DFT results

AcZn2VN4 [I-42m, tetragonal], neutral vacancy on the N sublattice (v_N), periodic cell with 32 atoms by r²SCAN => net spin moment of the cell 1 μB, largest spin moment on one atom 0.224 μB
CaAuBi [Cmc21], Pb substituting for Au, 1 in 8 by rev-vdW-DF2 => density of states within about 0.4 eV of the Fermi level 0.337 states/eV per atom
TaW3S3Se5 [P1, triclinic], Re at the W position (Re_W) (next to 1 S and 5 Se), 1 in every 6 substituted by r²SCAN+D3(BJ) => density of states within about 0.4 eV of the Fermi level 0.276 states/eV per atom
Ba2Pt3(110) surface [Cmce, orthorhombic], 7.3-Å-thick slab by r²SCAN+D3(BJ) => work function 2.9 eV
Ag2Cu7(11-20) surface [P-31m, trigonal], 6.8-Å-thick slab by r²SCAN => surface energy 1.4 J/m²
PdNi3(110) surface [P4/mmm, tetragonal], 7.3-Å-thick slab by GGA-PBEsol => mean distance to the nearest neighbour 2.411 Å, distance between the film's outermost nuclei 5.764 Å, shortest distance between two atoms 2.348 Å
Sb8Te3 [C2/m, monoclinic], S at the Te position (S_Te) (6-fold site), 1 in every 9 substituted by rVV10 (remark: doubtful) => density of states within about 0.4 eV of the Fermi level 0.199 states/eV per atom
Ti5NbAl6(001) surface [Immm, orthorhombic], 17.8-Å-thick slab by rev-vdW-DF2 => density of states within about 0.2 eV of the Fermi level 0.816 states/eV per atom
V2RhPd2(110) surface [I4/mmm, tetragonal], 3.8-Å-thick slab by HSE => calculated band gap 0.0 eV
Hf5Ti5Ge6 [Amm2, orthorhombic], neutral vacancy on the Ge sublattice (V_Ge) (site 3 of 4), periodic cell with 32 atoms by PBEsol+DMFT => largest lasting moment of a d shell in the paramagnet 0.229 μB, largest instantaneous moment of a d shell 1.644 μB
CaAgBi [Cmc2_1, orthorhombic], neutral vacancy on the Ca sublattice (V_Ca), 24-atom supercell, elemental reference states by GGA-PBEsol (remark: doubtful) => defect formation energy 2.5 eV
La4Y4SnGe3O2 [Amm2, orthorhombic] by r²SCAN => density 6.059 g/cm³, mean distance to the nearest neighbour 2.716 Å, lattice constant a 6.506 Å, lattice constant b 6.507 Å, lattice constant c 16.57 Å, mean distance from Sn to its 9 nearest neighbours 3.278 Å